the Y-Ir-Ag compound Y₆Ir₅Ag (Immm, No. 71) was studied in r2SCAN meta-GGA, where its average Bader volume of Y equals 14.1 Å3, its average Bader volume of Ir equals 27.5 Å3 and its average Bader volume of Ag equals 23.0 Å3.
Within r2SCAN meta-GGA, the Ca-La-Rh compound Ca₂LaRh (Cmcm, No. 63) is found to have an elastic tensor component C11 of 71.5 GPa, an elastic tensor component C12 of 18.1 GPa, an elastic tensor component C13 of 20.7 GPa, an elastic tensor component C22 of 40.5 GPa, an elastic tensor component C23 of 11.9 GPa and an elastic tensor component C33 of 45.7 GPa.
lithium rhenium hydride (Li₂ReH₉) (Cm, No. 8) was studied in r2SCAN meta-GGA, where its formation energy equals -0.25 eV atom⁻¹.
Within r2SCAN meta-GGA, Fe2AlSi (P4/mmm) is found to have a minimum iron–aluminum bond distance d_min of 2.40 Å and a minimum iron–silicon bond distance d_min of 2.40 Å.
calcium magnesium bismuth nitride (CaMg₂BiN) (P4/mmm, No. 123) was studied in r2SCAN meta-GGA, where its formation energy equals -0.81 eV atom⁻¹.
molybdenum iron nickel nitride (Mo₆FeNi₃N₂) (P2₁, No. 4) was studied in r2SCAN meta-GGA, where its Fe magnetic moment equals 2.81 μ_B.
Within r2SCAN meta-GGA, 193Ir Mössbauer spectroscopy of barium iridium silicide (BaIr₃Si₇) (R3̄c, No. 167) is found to have an Ir Mössbauer shift δ (w.r.t. Ir metal) of 0.23 mm/s.
Within r²SCAN+U shifted to the HSE06 gap, cesium sodium molybdenum fluoride (CsNa₂MoF₆) (P2₁/c, No. 14) is found to have a long-wavelength refractive index of 1.49, an ε∞ of 2.22, an index of refraction at 589 nm of 1.50, an optical birefringence (λ → ∞) of 0.009, a birefringence at a wavelength of 589 nm of 0.009 and a V-number of 62.
Within r²SCAN+rVV10, rubidium lanthanum cerium sulfide (Rb₃La₃CeS₈) (R3̄m, No. 166) is found to have an effective mass of holes in the a–b plane of 1.9 mₑ and a hole mass parallel to the c-axis of 5.2 mₑ.
Sr3RhTiO7 (I4mm) was studied in HSE06 hybrid DFT, where its computed energy gap equals 0.00 eV.
Within r2SCAN meta-GGA, the La-Pd-Bi compound La₂Pd₉Bi (P4/mmm, No. 123) is found to have an elastic tensor component C11 of 180 GPa, an elastic tensor component C12 of 93.6 GPa, an elastic tensor component C13 of 101 GPa, an elastic tensor component C33 of 175 GPa, an elastic tensor component C44 of 52.1 GPa and an elastic tensor component C66 of 44.0 GPa.
Within r²SCAN+rVV10, cesium platinum phosphide (Cs₃PtP₂) (C2/c, No. 15) (remark: elastically unstable) is found to have an elastic tensor component C11 of 59.6 GPa, an elastic tensor component C12 of 13.5 GPa, an elastic tensor component C13 of 32.1 GPa, an elastic tensor component C22 of 41.4 GPa, an elastic tensor component C23 of 18.2 GPa and an elastic tensor component C33 of 38.0 GPa.
Within r2SCAN meta-GGA, rubidium potassium silver oxide (RbK₂AgO₂) (Pnnm, No. 58) is found to have an elastic tensor component C44 of 14.8 GPa, an elastic tensor component C55 of 13.9 GPa and an elastic tensor component C66 of 26.9 GPa.
Within r2SCAN meta-GGA, Li2CaCeS4 (P2/m) is found to have an atomic volume of 21.0 Å³/atom.
Au₃Po₄Ta (P4̄3m, No. 215) was studied in r²SCAN+rVV10, where its ΔE(VB1–VB2) equals 0.00 eV.
Within r2SCAN meta-GGA, cesium silver technetium fluoride (CsAgTcF₆) (P3̄1c, No. 163) is found to have a max. atomic-sphere spin moment ms of 1.74 μ_B.
LaInS2 (P63/mmc) was studied in r²SCAN+rVV10, where its elastic tensor component C11 equals 68.8 GPa, its elastic tensor component C12 equals 33.6 GPa, its elastic tensor component C13 equals 29.9 GPa, its elastic tensor component C33 equals 67.6 GPa and its elastic tensor component C44 equals 17.7 GPa.
Within r2SCAN meta-GGA, SrMn4Sb12 (Im-3) is found to have a max. atomic-sphere spin moment ms of 3.66 μ_B and an energy difference E_non-AM − EAM between the most stable non-altermagnetic and altermagnetic orders of -45 meV per magnetic atom.
Within r2SCAN meta-GGA, lanthanum indium germanide (LaInGe) (Cmcm, No. 63) is found to have an average Bader volume of La of 23.9 Å3, an average Bader volume of In of 25.8 Å3 and an average Bader volume of Ge of 27.7 Å3.
Within r2SCAN meta-GGA, ruthenium aluminum boride (Ru₂AlB₂) (I4/mmm, No. 139) is found to have an atomic volume of 10.7 Å³/atom.
Within r²SCAN+rVV10, Mg2CdTe3 (Cc) is found to have an elastic tensor component C11 of 61.0 GPa, an elastic tensor component C12 of 30.8 GPa, an elastic tensor component C13 of 27.2 GPa, an elastic tensor component C22 of 61.1 GPa, an elastic tensor component C23 of 27.3 GPa and an elastic tensor component C33 of 65.0 GPa.
Within r²SCAN+rVV10, C12H11BrN2O (P-1) is found to have a magnitude of CQ(Br) of 546 MHz and a highest-frequency Br NQR line of 273 MHz.
bismuth chromium selenide (BiCrSe₂) (R3̄m, No. 166) was studied in r²SCAN+rVV10, where its unsigned on-site spin magnetic moment (Cr, w/ SOC) equals 2.85 μ_B.
Co₄MgO₂₈P₈ (P1, No. 1) was studied in r²SCAN+U shifted to the HSE06 gap, where its index of refraction at 44° to the a-axis for a wavelength of 589 nm equals 2.18, its index of refraction at 589 nm along a principal axis tilted 46° from b equals 2.36 and its n at 589 nm along the indicatrix axis 23° from the crystallographic c axis equals 2.64.